| compound | symmetry | system | theory | remark | result |
|---|---|---|---|---|---|
| GaN(0001), with three Cl for every four top Ga atoms | - | one impact of a neutral 50 eV Ar atom, incident along the normal, on a line that passes 1.42 Å from Cl 1.8 Å above the top and 0.16 Å from Ga 0.1 Å below the top, slab at 0 K | RPBE molecular dynamics | not checked against measurements; one trajectory, not a mean | max. Ar depth relative to the highest host atom (positive below, negative above) -0.68 Å; maximum kinetic energy of any recoiling slab atom 9.45 eV |
| α-cristobalite SiO2(101) surface with 4.9 single silanol groups per nm² | - | band of the O-H stretch of hydrogen-bonded OH bonded to Si (the higher in wavenumber of 2 such; one mode per cell) at the reacting site after the step Sn-O-H* + HfCl4 → Sn-O-HfCl3* + HCl (earlier: SnCl4 binds at O-H and loses Cl as HCl, then H2O replaces the grafted group's Cl with OH, releasing HCl (three times)), 1.6 nm² surface cell | r2SCAN+rVV10 | the product may have lower forms | average interatomic distance in the bonds that stretch 0.969 Å; Cartesian force constant of the bonded pair projected onto the bond axis 45.9 eV/Å²; H···O hydrogen-bond length 2.14 Å |
| Al(CH3)2Cl(ads) → Al(CH3)2(ads) + Cl(ads) on Al-terminated RuAl(100), CH3-precovered at 6.5 nm⁻² | - | supercell area of 1.07 nm² | r2SCAN+rVV10//rev-vdW-DF2 | the same calculation in rev-vdW-DF2 missed its lab check on clean surfaces' barriers; an adsorbed state may be short-lived; the saddle has no imaginary mode on a rigid slab; the layer rearranges into a higher form than its reference, and a lower one may exist | reaction barrier measured from the adsorbed reactant 0.92 eV |
| V_O decorated with 2 H near the interface between Al2O3 and the (0001) face of 4H-SiC | - | 0.8 Å into the amorphous Al2O3 from interface 1, the Si face (0001) of 4H-SiC against Al2O3 | r2SCAN meta-GGA | one site in one model; a lower structure may be missing; not checked against measurements | binding energy (positive if bound) relative to 2 separate atoms of interstitial H 4.6 Å into the amorphous Al2O3 (Fermi level at the VBM of 4H-SiC) 1.39 eV |
| Ge(111) with a monolayer of H (one on each outermost Ge atom) | - | etch step (*Ge)SiH2Cl + HF(g) → *GeH + SiH2ClF(g) (HF breaking the last Si-Ge back bond), cell area 1.25 nm² | r2SCAN+rVV10 | its k-points omit Γ, so the gap may be too wide | slab HOMO energy vs. vacuum before the reaction step -4.82 eV; LUMO level of the slab before the etch step (E_vac = 0) -3.33 eV; highest occupied eigenvalue of the reacted slab, referenced to the vacuum level, with no gas-phase products present -4.69 eV |
| dissociation of adsorbed MoOCl4 into adsorbed MoOCl3 and Cl on Cl-precovered Mo(321) (7.2 Cl atoms per nm²) | - | supercell area of 1.11 nm² | harmonic transition-state theory on optB88-vdW//rev-vdW-DF2 | the same calculation in rev-vdW-DF2 missed its lab check on clean surfaces' barriers; the saddle has no imaginary mode on a rigid slab; the layer rearranges into a higher form than its reference, and a lower one may exist; any barrier to entering the layer is left out; may be too fast, as any rise to the separated fragments isn't counted | base-10 logarithm of the reaction probability per incident gas molecule at 300 °C, if not blocked by the layer 0.0 |
| alpha-Al2O3 | R-3c | interstitial C atom (C_i), charge state -2, free-carrier scattering neglected, directionally averaged | r2SCAN + T-matrix and Boltzmann transport | this method missed its lab check on dopants that give free carriers; the defect's scattering is probably a little low | lattice thermal conductivity κ_L (300 K, 1e17 defects/cm³) 39.5 W m-1 K-1; κ_ph (T = 300 K, n_def = 1 × 10¹⁸ cm⁻³) 39.3 W m-1 K-1; lattice thermal conductivity at 300 K for a defect concentration of 1 × 10¹⁹ cm⁻³ 37.5 W m-1 K-1; κ_latt(300 K) at a defect concentration of 1×10²⁰ cm⁻³ 27.6 W m-1 K-1; lattice thermal conductivity at 300 K for a defect concentration of 1 × 10²¹ cm⁻³ 12.9 W m-1 K-1 |
| Os2Al3 | I4/mmm | freestanding 3.09 nm thick membrane with (101) surface orientation, made, 51 atomic planes thick, aluminum outermost on each side, initially 0.59 Å from the aluminum plane beneath, conduction along [010] at 300 K, decomposed by atomic-sphere weights | r2SCAN meta-GGA | magnetic here, unlike the bulk, perhaps spuriously; functionals differ widely on its moments | G_layer/G_total (ballistic, layer 49 from the top, Os) 5.7 %; G_layer/G_total (ballistic, layer 50 from the top, Al) 0.7 %; G_layer/G_total (ballistic, layer 51 from the top, Al) 0.3 % |